First-principles data

Calculations on the point defect Ag_Ni in NiPt₂Co₃Fe₂ in #5 (1 in 4) with MACE-MPA-0 (machine-learned potential) yield a ΔE_sub of 1.18 eV.
With PET-OMat-S (machine-learned potential), we obtain for the (101) surface of Zr2TiGa2 in P4/mbm (9.9 Å film) a surface energy of 1.80 J/m2.
Calculations on Sc10Ge4N3 in I4/mmm with r2SCAN+D3(BJ) yield an average DOS within approximately ±0.4 eV of the Fermi level of 0.572 states/eV per atom.
Calculations on CuAg(110) surface in #123 (8.2 Å film) with r2SCAN+D4 yield a surface energy of 1.51 J/m2.
Calculations on the point defect Sb_Te in PtSeTe in #12 (1 in 12) with r2SCAN meta-GGA (remark: doubtful: it includes the strain energy of another functional's geometry) yield a ΔE_sub of -0.06 eV.
With DFT-LDA, we obtain for In₆P₂As₃Sb(110) surface in #10 (3.4 Å film) (remark: doubtful: it includes the strain energy of another functional's geometry) a surface energy of 0.81 J/m2.
With r2SCAN+D3(BJ), we obtain for the point defect Nᵢ⁰ in VNCl₄ in #2 (36-atom cell, from the pure elements) an E_f of 0.24 eV.
With GAM, we obtain for ZrAg₃NaSe₂S₂ in #35 a low-frequency dielectric constant of 8.2.